SCAN+rVV10 run on Nb4WSe10 [Cm], neutral Nb vacancy (site 4 of 4), 45-atom cell finished: density of states within about 0.4 eV of the Fermi energy = 0.574 states/eV per atom